DFT results

| formula | case | method | remark | result |
|---|---|---|---|---|
| the reaction SiH(CH3)3* → Si(CH3)3* + H* on Mo(110) precovered with 4.5 N(CH3)2 per nm² | 1.12 nm² cell | harmonic transition-state theory on rev-vdW-DF2 | this method missed its lab check on clean surfaces' barriers; the layer rearranges into a higher form than its reference, and a lower one may exist; may be too fast, as any rise to the separated fragments isn't counted | lg(k_fwd/s⁻¹) at 200 °C -3.1; lg(k_fwd/s⁻¹) at 300 °C -0.8; lg(k_fwd/s⁻¹) at 400 °C 0.9; log10 of the probability of reaction per impinging gas molecule at 300 °C, provided the layer does not block it -13.8 |
| reaction cyclo[CH(SiH3)CHCHCHCH]* → cyclo[CH(SiH2)CHCHCHCH]* + H* on Mo/Si-terminated tetragonal MoSi2(110) | - | optB88-vdW//rev-vdW-DF2 | the same calculation in rev-vdW-DF2 missed its lab check; an earlier saddle may be higher | reaction barrier measured from the adsorbed reactant 0.21 eV; saddle-point energy with respect to the gaseous reactant -2.03 eV |